Computed values

With r2SCAN on r2SCAN+rVV10 geometries, we obtain for a surface Hf atom (bonded to 7 O and F; 5.5 Å below the adsorbate-free surface's top heavy atom) beside intact adsorbed AlMe3 on fluorinated monoclinic HfO<sub>2</sub>(-111) with a surface F density of 18.3 × 10¹⁴ cm⁻² (coverage 0.76 per nm²) (remark: the surface is metastable, as it has a lower form; partly dissociated, with a bond stretched by over 18%; at best metastable, as a reacted form is lower; a bond of the surface opens) a Bader charge of Hf (ground state) of 2.67 e and a Bader charge of Hf (with the core hole, counting its charge) of 2.82 e.